First-principles data

## YAlN₂ (space group C2/m, No. 12)
DFT (PBEsol) results
mean bond length between the Y site and its 6 nearest neighbours: 2.338 Å

## YAu3O6 (space group C2/m)
DFT (r2SCAN) results
mean bond length between the Y site and its 6 nearest neighbours: 2.324 Å